Calculated properties

[TPSS] LaTh2Ir3Cd3 in Amm2, no. 38 (remark: doubtful: it includes the strain energy of another functional's geometry): ThIrCd–LaIrCd mixing energy (P-62m endmembers as reference) = -7.576 meV per atom